DFT results

1. Ti silicate Si-O scission by F⁻(aq) (cluster model SiF3-OTi(OH)3), with 3 extra explicit water molecules and 1 M etchant, via an associative route: PBE0-D3(BJ)/SMD//B3LYP-D4 (remark: this method missed its lab check; the change with temperature is unreliable; the metal has fewer neighbors than in many solids, so may react far more easily than its film; the metal may hold too few waters; forms with a further bridge, which can be much lower, were left out) decadic logarithm of the Eyring–Polanyi rate per bond in s⁻¹ at 80 °C with etchant at 1 mol dm⁻³ 2.9
2. OH⁻-mediated Si–O bond scission in the SiO2 model cluster SiF3-OSiH3 in water, with 6 extra explicit water molecules and 1 M etchant, via an associative route: r2SCAN-D4/SMD//B3LYP-D4 (remark: this method missed its lab check; the change with temperature is unreliable) decadic logarithm of the Eyring–Polanyi rate per bond in s⁻¹ at 80 °C with etchant at 1 mol dm⁻³ 6.3
3. the aqueous cleavage of the Si-O bond of Si(OH)2F-OSiH3 (a cluster model of SiO2) by HF, 2 further explicit waters, etchant at 1 mol/L, associative path: LC-ωPBE-D3(BJ)/SMD//B3LYP-D4 (remark: this method missed its lab check; the change with temperature is unreliable) decadic logarithm of the Eyring–Polanyi rate per bond in s⁻¹ at 80 °C with etchant at 1 mol dm⁻³ 3.7
4. aqueous H2O2 oxidation, with NH3 participating, of the Si–Ge bond in a cluster mimicking SiGe (SiH(GeH3)(OH)-GeH3), 3 more explicit waters, c(etchant) = 1 mol/L, etchant preassembled, oxidation in multiple steps: PBE0-D3(BJ)/SMD//B3LYP-D4 (remark: this method missed its lab check; the change with temperature is unreliable; ωB97M-V's barriers for Ge and SiGe are far above those from measured etch rates) per-bond log10 TST rate (rate in s⁻¹) for 1 M preassociated etchant at T = 80 °C 5.7
5. aqueous cleavage of the Si-Ge bond of Si(OH)2-Ge on an edge of a ten-atom cage cut from silicon and capped with H, as on a (100) face, with Si elsewhere (a cluster model of SiGe) by water, neat H₂O, associative path, 3 added explicit H₂O: LC-ωPBE-D3(BJ)/SMD//B3LYP-D4 (remark: this method missed its lab check; the change with temperature is unreliable; ωB97M-V's barriers for Ge and SiGe are far above those from measured etch rates) decadic logarithm of the Eyring–Polanyi rate per bond in s⁻¹ at 80 °C in neat water 1.5, decadic logarithm of the Eyring–Polanyi rate per bond in s⁻¹ at 160 °C in neat water 2.0
6. the aqueous cleavage of the Ge-Ge bond of Ge(OGeH3)(GeH3)2-GeH3 (a cluster model of germanium under its native oxide) by F⁻, 3 further explicit waters, etchant at 1 mol/L, direct path with no adduct: LC-ωPBE-D3(BJ)/SMD//B3LYP-D4 (remark: this method missed its lab check; the change with temperature is unreliable; ωB97M-V's barriers for Ge and SiGe are far above those from measured etch rates) decadic logarithm of the Eyring–Polanyi rate per bond in s⁻¹ at 80 °C with etchant at 1 mol dm⁻³ -11.4
7. breaking of the Si–C bond in Si(OH)F2-CH2SiH3 (model cluster for SiC or SiCO) by aqueous H3PO4, with 3 extra explicit water molecules and 1 M etchant, via an associative route: ωB97M-V/C-PCM//B3LYP-D4 (remark: this method missed its lab check; the change with temperature is unreliable) decadic logarithm of the Eyring–Polanyi rate per bond in s⁻¹ at 80 °C with etchant at 1 mol dm⁻³ -13.2, decadic logarithm of the Eyring–Polanyi rate per bond in s⁻¹ at 160 °C with etchant at 1 mol dm⁻³ -10.5
8. the aqueous cleavage of the Si-N bond of Si(OH)3-N(CH3)SiH3 (a cluster model of SiCN) by water, 3 further explicit waters, in pure water, associative path: ωB97M-V/C-PCM//B3LYP-D4 (remark: this method missed its lab check; the change with temperature is unreliable; ωB97M-V's Si-N barriers are far below those from measured etch rates) decadic logarithm of the Eyring–Polanyi rate per bond in s⁻¹ at 80 °C in neat water -1.8, decadic logarithm of the Eyring–Polanyi rate per bond in s⁻¹ at 160 °C in neat water -0.6
9. the aqueous cleavage of the Ge-Ge bond of Ge(GeH3)(OH)2-GeH3 (a cluster model of germanium) by water, no further explicit waters, etchant at 1 mol/L, direct path with no adduct: PBE0-D3(BJ)/SMD//B3LYP-D4 (remark: this method missed its lab check; the change with temperature is unreliable; ωB97M-V's barriers for Ge and SiGe are far above those from measured etch rates) decadic logarithm of the Eyring–Polanyi rate per bond in s⁻¹ at 80 °C in neat water -12.0, decadic logarithm of the Eyring–Polanyi rate per bond in s⁻¹ at 160 °C in neat water -8.2
10. hydrolysis of the Si–O bond in Si(OH)3-OTi(OH)3 (titanium silicate cluster model) by water in aqueous solution, neat H₂O, associative path, 3 added explicit H₂O: r2SCAN-D4/SMD//B3LYP-D4 (remark: this method missed its lab check; the change with temperature is unreliable; the metal has fewer neighbors than in many solids, so may react far more easily than its film; the metal may hold too few waters; forms with a further bridge, which can be much lower, were left out) decadic logarithm of the Eyring–Polanyi rate per bond in s⁻¹ at 80 °C in neat water 2.8, decadic logarithm of the Eyring–Polanyi rate per bond in s⁻¹ at 160 °C in neat water 3.5
11. Ti–O bond cleavage in Ti(OH)F2-OTi(OH)3 (a cluster model of TiO2) by H3PO4 in aqueous solution, with 3 extra explicit water molecules and 1 M etchant, route where the new group first attaches to the metal: LC-ωPBE-D3(BJ)/SMD//B3LYP-D4 (remark: this method missed its lab check; the change with temperature is unreliable; the metal has fewer neighbors than in many solids, so may react far more easily than its film; the metal may hold too few waters; ωB97M-V's barriers on metals are below measured ones; forms with a further bridge, which can be much lower, were left out) decadic logarithm of the Eyring–Polanyi rate per bond in s⁻¹ at 80 °C with etchant at 1 mol dm⁻³ 4.5, decadic logarithm of the Eyring–Polanyi rate per bond in s⁻¹ at 160 °C with etchant at 1 mol dm⁻³ 5.9
12. the aqueous cleavage of the Si-C bond of SiF3-CH2CH2SiH3 (a cluster model of SiC or SiCO) by OH⁻, 3 further explicit waters, etchant at 1 mol/L, associative path: PBE0-D3(BJ)/SMD//B3LYP-D4 (remark: this method missed its lab check; the change with temperature is unreliable) decadic logarithm of the Eyring–Polanyi rate per bond in s⁻¹ at 80 °C with etchant at 1 mol dm⁻³ -7.8
13. the aqueous cleavage of the Zr-N bond of ZrF3-NHZr(OH)3 (a cluster model of the oxidised surface of a nitride of Zr) by F⁻, 3 further explicit waters, etchant at 1 mol/L, a path on which the metal first binds the new group: LC-ωPBE-D3(BJ)/SMD//B3LYP-D4 (remark: this method missed its lab check; the metal has fewer neighbors than in many solids, so may react far more easily than its film; the metal may hold too few waters; ωB97M-V's barriers on metals are below measured ones; forms with a further bridge, which can be much lower, were left out) decadic logarithm of the Eyring–Polanyi rate per bond in s⁻¹ at 25 °C with etchant at 1 mol dm⁻³ -1.5
14. hydrolytic cleavage of the scandium–oxygen bond of the Sc2O3 model compound ScF2(H2O)-OSc(OH)2(H2O) by H3O⁺ in aqueous acid, with 3 extra water molecules treated explicitly, 1 mol L⁻¹ etchant, via hydrolysis: PBE0-D3(BJ)/SMD//B3LYP-D4 (remark: this method missed its lab check; the change with temperature is unreliable; the metal has fewer neighbors than in many solids, so may react far more easily than its film; the metal may hold too few waters; ωB97M-V's barriers on metals are below measured ones; forms with a further bridge, which can be much lower, were left out) decadic logarithm of the Eyring–Polanyi rate per bond in s⁻¹ at 80 °C with etchant at 1 mol dm⁻³ 6.6, decadic logarithm of the Eyring–Polanyi rate per bond in s⁻¹ at 160 °C with etchant at 1 mol dm⁻³ 7.7
15. the aqueous cleavage of the Sn-O bond of Sn(OH)-OSnOH (a cluster model of SnO) by H3PO4, 3 further explicit waters, etchant at 1 mol/L, a path on which the metal first binds the new group: PBE0-D3(BJ)/SMD//B3LYP-D4 (remark: this method missed its lab check; the change with temperature is unreliable; rough, as its top isn't a saddle; the metal has fewer neighbors than in many solids, so may react far more easily than its film; the metal may hold too few waters; ωB97M-V's barriers on metals are below measured ones; forms with a further bridge, which can be much lower, were left out) decadic logarithm of the Eyring–Polanyi rate per bond in s⁻¹ at 80 °C with etchant at 1 mol dm⁻³ 9.0, decadic logarithm of the Eyring–Polanyi rate per bond in s⁻¹ at 160 °C with etchant at 1 mol dm⁻³ 9.4
16. aqueous-phase Si–O bond cleavage of Si(NH2)3–OSiH3 (silicon oxynitride cluster) by HF alongside HCl, associative reaction path, 1 M etchant as a preformed complex, 3 added explicit waters: PBE0-D3(BJ)/SMD//B3LYP-D4 (remark: this method missed its lab check; the change with temperature is unreliable; probably overstates the barrier, as another protonated group would leave first) per-bond log10 TST rate (rate in s⁻¹) for 1 M preassociated etchant at T = 80 °C -1.9